We ran DFT (r2SCAN) on Ni substituting for Al at the coincidence interface of RhAl(110) with O-terminated α-quartz SiO2(0001) (substituting on the most compressed Al site, one solute atom per 1.25 nm², matched at 10:6 surface cells, rotated by 0°, SiO2 strained by 0.9% and -1.1%) (remark: not checked against measurements; an idealized interface, with no sites tried inside the SiO2; the partner has distorted) and found that its energy of the segregated solute minus that of the solute on a substitutional site in bulk RhAl is 2.09 eV.